Computed values

According to r²SCAN+rVV10, the band of the bend of OH bonded to two Al (the 4th highest in wavenumber of 5 such; one mode per cell) at the reacting site after the step O-H* + MoCl5 → O-MoCl4* + HCl on hydroxylated α-Al2O3(0001) with a bridging OH density of 15.3 nm⁻² (slab model with a cell area of 1.4 nm²) (remark: such values missed their lab check in r2SCAN+rVV10; the product may have lower forms) has a harmonic wavenumber of 820 cm-1 and a harmonic wavenumber with D in place of H of 609 cm-1.
According to r²SCAN, the basal 90° Shockley partial in ZnO (P63mc) (Burgers vector 1/3⟨1-100⟩, line along ⟨11-20⟩, glide plane (0001), lowest core structure found, dipole array with cores 15 Å apart) (remark: not checked against measurements; the cell has little or no gap, so it may not be converged) has a smallest bond angle (at the O core) of 94 degrees and a largest bond angle (at the O core) of 131 degrees.